{"compound": "Fe5Pt2Pd2Ni", "space_group": "P4mm", "system": "(110) surface, 7.5 Å film", "method": "r²SCAN", "near-Fermi-level density of states (DOS, window half-width ≈ 0.2 eV) [states/eV per atom]": 0.738, "spin polarization ratio near the Fermi energy [%]": -66.02, "highest spin magnetic moment among all atomic sites [μ_B]": 3.419}
{"compound": "TiCo", "space_group": "Pnma", "method": "HISS", "near-Fermi-level density of states (DOS, window half-width ≈ 0.2 eV) [states/eV per atom]": 0.606}
{"compound": "NbAu2", "space_group": "P6/mmm", "system": "(11-20) surface, 9.2 Å film", "method": "r²SCAN", "near-Fermi-level density of states (DOS, window half-width ≈ 0.2 eV) [states/eV per atom]": 0.942}
{"compound": "V2Al3 (110) surface", "space_group": "P4132", "system": "9.4 Å thick", "method": "GGA-PBEsol", "near-Fermi-level density of states (DOS, window half-width ≈ 0.2 eV) [states/eV per atom]": 0.850}
{"compound": "Au12Ge (001) surface", "space_group": "Im-3", "system": "7.7 Å thick", "method": "r²SCAN", "near-Fermi-level density of states (DOS, window half-width ≈ 0.2 eV) [states/eV per atom]": 0.374}
{"compound": "Ti3Ta2C4 (001) surface", "space_group": "C2/m", "system": "6.5 Å thick", "method": "vdW-DF-C09", "near-Fermi-level density of states (DOS, window half-width ≈ 0.2 eV) [states/eV per atom]": 0.752}
{"compound": "AlB2", "system": "(10-11) film, about 10 Å thick, with In for the outermost Al", "method": "DFT-LDA", "near-Fermi-level density of states (DOS, window half-width ≈ 0.2 eV) [states/eV per atom]": 0.148}
{"compound": "AuZnGe", "space_group": "F-43m", "method": "r²SCAN+SOC", "near-Fermi-level density of states (DOS, window half-width ≈ 0.2 eV) [states/eV per atom]": 0.278, "average electron speed at the Fermi level [10⁵ m/s]": 10.66}
{"compound": "Ti3Sn", "space_group": "Cmcm", "method": "r²SCAN", "near-Fermi-level density of states (DOS, window half-width ≈ 0.2 eV) [states/eV per atom]": 0.882}
{"compound": "ScFeIrRh", "space_group": "F-43m", "method": "PBEsol+SOC", "near-Fermi-level density of states (DOS, window half-width ≈ 0.2 eV) [states/eV per atom]": 0.661, "highest spin magnetic moment among all atomic sites [μ_B]": 3.180, "largest magnitude of the atomic orbital moment μL [μ_B]": 0.102}
{"compound": "CuZn8", "space_group": "I4/mmm", "method": "HSE", "near-Fermi-level density of states (DOS, window half-width ≈ 0.2 eV) [states/eV per atom]": 0.274}
{"compound": "Ti3Cu2Al4 (010) surface", "space_group": "C2/m", "system": "4.2 Å thick", "method": "r²SCAN", "near-Fermi-level density of states (DOS, window half-width ≈ 0.2 eV) [states/eV per atom]": 0.900}
{"compound": "Sc5Ru4Ga", "space_group": "P4/mmm", "system": "(110) surface, 9.1 Å film", "method": "HSE", "near-Fermi-level density of states (DOS, window half-width ≈ 0.2 eV) [states/eV per atom]": 0.525}
{"compound": "HgSnBi2", "system": "(11-20) film, slab thickness ca. 9 Å, Miller indices {110} in the underlying cubic lattice, Cd substitution at the outermost Hg positions", "method": "HSE", "remark": "doubtful", "near-Fermi-level density of states (DOS, window half-width ≈ 0.2 eV) [states/eV per atom]": 0.483}
{"compound": "ScNbGe", "system": "(001) film, ~7 Å thick, indexed on the ordered crystal's axes, outermost Sc replaced by La", "method": "GGA-PBEsol", "near-Fermi-level density of states (DOS, window half-width ≈ 0.2 eV) [states/eV per atom]": 0.948}
{"compound": "Ta5Ru6Cu (001) surface", "space_group": "Immm", "system": "19.7 Å thick", "method": "r²SCAN+D3(BJ)+SOC", "near-Fermi-level density of states (DOS, window half-width ≈ 0.2 eV) [states/eV per atom]": 0.513}